Calculated properties

r2SCAN, with a whole hole predicts that (SF3)(BF4) in Pnma (element: S, hole: whole) has an energy of the first inflection in the sulfur K-edge XANES in the full core-hole (FCH) approximation of 2477.5 eV, a S K-edge first-peak energy with a full core hole of 2478.0 eV, a S K-edge XANES first-peak cross section (full core hole) of 1.380 Mb and a position of the most intense feature in the sulfur K-edge spectrum calculated with a full 1s hole of 2478.0 eV.
r2SCAN, with a whole hole gives Na2SO3 in P-3 (element: S, hole: whole) an energy of the first inflection in the sulfur K-edge XANES in the full core-hole (FCH) approximation of 2477.4 eV, a S K-edge first-peak energy with a full core hole of 2477.9 eV, a S K-edge XANES first-peak cross section (full core hole) of 0.739 Mb and a position of the most intense feature in the sulfur K-edge spectrum calculated with a full 1s hole of 2477.9 eV.